In2Sc3AlN6 in Pm by LMBJ => electron effective mass 0.67 electron masses
A15 Nb3Sn in Pm-3n by LAK => calculated band gap 0.00 eV; vs measured: band gap 0 eV (A15, a metal, no gap)